α-cristobalite SiO2(101) with 4.9 single silanols per nm², ordered monolayer of the silanetriol C7H10O3Si (O-H* + R-Si(OH)3 → O-Si(OH)2R* + H2O, R = benzyl), 2.45 molecules per nm², 1 per cell by rev-vdW-DF2 (remark: the silanes aren't cross-linked) => mean number of bonds to the surface 1 per molecule, bond length from the molecule's Si to the surface's O 1.63 Å
clean (001) surface of monoclinic WO3, ordered monolayer of the carboxylic acid C13H10O2 (R-COOH → RCOO* + H*, R = biphenyl-4-yl, H* on a surface anion), grafting density 3.69 molecules/nm², 2 per simulation cell by rev-vdW-DF2 (remark: protons moved, so the layer isn't quite the equation's product) => mean number of bonds to the surface 1 per molecule, mean bond length from the molecule's O to the surface's W 2.27 Å
bare (100)-oriented copper surface, ordered monolayer of the thiol C6H6S (R-SH → RS* + ½ H2, R = phenyl), grafting density 4.51 molecules/nm², 2 per simulation cell by rev-vdW-DF2 (remark: without the metal adatoms that real thiolates bind) => mean number of bonds to the surface 4 per molecule, mean bond length from the molecule's S to the surface's Cu 2.35 Å
bare Ag(111), ordered monolayer of the thiol C2H6S (R-SH → RS* + ½ H2, R = ethyl), 5.56 molecules per nm², 2 per cell by rev-vdW-DF2 (remark: without the metal adatoms that real thiolates bind) => mean number of bonds to the surface 2.5 per molecule, mean bond length from the molecule's S to the surface's Ag 2.63 Å